DFT results

[rev-vdW-DF2] bare Al(111), ordered monolayer of the thiol C4H10S (R-SH → RS* + ½ H2, R = butyl), 4.84 molecules per nm², 1 per cell (remark: this kind of calculation missed its lab check; such tilts were far too large): tilt of the tails from the surface normal = 35 degrees
[rev-vdW-DF2] clean (101) facet of anatase-phase TiO2, ordered monolayer of the carboxylic acid C13H23F3O2 (R-COOH → RCOO* + H*, R = 12,12,12-trifluorododecyl, H* on a surface anion), 2.58 molecules per square nanometre, with 1 in the computational cell (remark: this kind of calculation missed its lab check; such tilts were far too large): tilt of the tails from the surface normal = 62 degrees